DFT (PBEsol) gives w-BN(11-20) surface (slab thickness = 5.1 Å) an electron affinity (EA) of 2.8 eV. In experiments on BN (cubic, F-43m), the electron affinity is -0.3 eV.